{"compound": "wurtzite GaN", "space_group": "P63mc", "system": "P on N's site next to interstitial F, charge +3", "method": "r2SCAN", "remark": "such values missed their lab check", "N 1s binding energy shift relative to defect-free bulk in the initial-state approximation (single atom 3.8 Å from the defect centre) [eV]": 0.86}
{"compound": "AlN", "system": "C-Si pair (C_N–Si_Al), charge 0", "method": "r2SCAN", "remark": "such values missed their lab check", "initial-state N 1s core-level binding-energy shift relative to the perfect crystal (single atom 2.3 Å from the defect center, lower value of the 2 inequivalent sites at that distance) [eV]": 0.52, "initial-state ΔEB(N 1s) w.r.t. perfect crystal (avg. of 2 atoms at r = 2.3 Å from defect center, higher-valued of 2 site types at this r) [eV]": 0.60, "N 1s core-electron binding energy shift ΔCEBE referenced to defect-free bulk (initial-state model, mean of 2 atoms at a distance of 3.3 Å from the defect centre) [eV]": -0.15}
{"compound": "cubic BN", "system": "B self-interstitial, charge -1", "method": "r2SCAN", "remark": "such values missed their lab check", "N 1s binding energy shift relative to defect-free bulk in the initial-state approximation (single atom 1.3 Å from the defect centre) [eV]": -4.81, "N 1s core-electron binding energy shift ΔCEBE referenced to defect-free bulk (initial-state model, mean of 4 atoms at a distance of 2.3 Å from the defect centre) [eV]": -0.74, "nitrogen 1s initial-state chemical shift in binding energy, referenced to the perfect lattice and averaged over the 2 atoms in the lower-valued of 2 distinct sets lying 2.6 Å from the centre of the defect [eV]": -0.68, "initial-state ΔEB(N 1s) w.r.t. perfect crystal (avg. of 2 atoms at r = 2.6 Å from defect center, higher-valued of 2 site types at this r) [eV]": -0.42, "N 1s core-electron binding energy shift ΔCEBE referenced to defect-free bulk (initial-state model, mean of 2 atoms at a distance of 3.1 Å from the defect centre) [eV]": -0.98}
{"compound": "beta-Si3N4", "system": "C-vacancy pair (C_Si–v_N), charge +1, on the N site with 3 Si at 1.73 Å", "method": "r2SCAN", "remark": "such values missed their lab check", "N 1s binding energy shift relative to defect-free bulk in the initial-state approximation (single atom 1.8 Å from the defect centre) [eV]": 2.30, "N 1s core-electron binding energy shift ΔCEBE referenced to defect-free bulk (initial-state model, mean of 2 atoms at a distance of 1.9 Å from the defect centre) [eV]": 2.06, "N 1s binding energy shift relative to defect-free bulk in the initial-state approximation (single atom 2.8 Å from the defect centre) [eV]": 0.57, "N 1s core-electron binding energy shift ΔCEBE referenced to defect-free bulk (initial-state model, mean of 2 atoms at a distance of 3.0 Å from the defect centre) [eV]": 0.67, "N 1s core-electron binding energy shift ΔCEBE referenced to defect-free bulk (initial-state model, mean of 2 atoms at a distance of 3.1 Å from the defect centre) [eV]": 0.47, "N 1s core-electron binding energy shift ΔCEBE referenced to defect-free bulk (initial-state model, mean of 2 atoms at a distance of 3.7 Å from the defect centre) [eV]": 0.29}